Computed values

crystal & functional & result \\
\hline
MnPd (101) [P4/mmm]/Si2N2O (100) [Cmc21], coincidence cell 2 & r²SCAN+rVV10 & minimum atom–atom distance between film and substrate 1.93 angstrom \\
Fm-3m Al(100) on Pm-3m KZnF3(100) & r²SCAN+rVV10 & minimum atom–atom distance between film and substrate 2.20 angstrom; interface dipole barrier 0.389 eV \\